{"compound": "the aqueous cleavage of the Si-N bond of Si(NH2)3-NHSi(CH3)3 (a cluster model of SiCN) by HF with H3O⁺", "system": "3 further explicit waters, etchant at 1 mol/L, its parts already together, associative path", "method": "ωB97M-V/C-PCM//B3LYP-D4", "remark": "this method missed its lab check; the change with temperature is unreliable; probably overstates the barrier, as another protonated group would leave first; ωB97M-V's Si-N barriers are far below those from measured etch rates", "log₁₀(k_TST/s⁻¹) per bond (80 °C, [preassociated etchant] = 1 M)": 4.8}